| formula | case | method | remark | result |
|---|---|---|---|---|
| bare diamond(100) with an (2×1) reconstruction of symmetric dimers | O atom (in CH3O; bonded to C, and to C of the surface) of reacted MeOH (split into CH3O (on C) and H (on C)), at a coverage of 0.99/nm² | r2SCAN+rVV10 | other products may be lower | O–C bond length 1.42 Å; interatomic distance of the O-C bond (adsorbate to substrate) 1.39 Å; height above the topmost non-hydrogen atom of the adsorbate-free surface 1.4 Å |
| aminated m-HfO2(001) with 3.8 bridging NH2/nm² and 3.8 bridging OH/nm² | O atom (in C7H5CoO2; bonded to C, and to 2 Hf of the surface) of reacted CoCp(CO)2 (turned into C7H7CoNO2 (with NH2 from the slab, on Hf)), at a coverage of 0.95/nm² | r2SCAN+rVV10 | the surface is metastable, as it has a lower form; other products may be lower | O–C bond length 1.31 Å; closest O–Hf contact distance to the surface 2.20 Å; O-Hf bond length to surface (max) 2.27 Å; height above the topmost non-hydrogen atom of the adsorbate-free surface -0.1 Å |